formula  case  theory  remark  log10 of the uptake rate ratio of Ru(0001) to SiO2 at 150 °C
clean Ru(0001) surface versus an a-SiO2 surface with 4.1 OH groups per nm²  initial uptake of tricarbonyl(trimethylenemethane)ruthenium after the inhibitor 3-hexyne (100 Pa; a full layer wherever it stays), precursor partial pressure 10 Pa  transition-state theory on rev-vdW-DF2//r2SCAN+rVV10 (no better than guessing on published processes)  this method missed its lab check on sticking probabilities; first steps on ideal surfaces, not a film's selectivity; one patch of a glass that a learned potential made; the reference surface relaxed to a lower form; the slab has a lower form; this approach missed its lab check on selectivity; uptake on Ru(0001) is rough  -16.4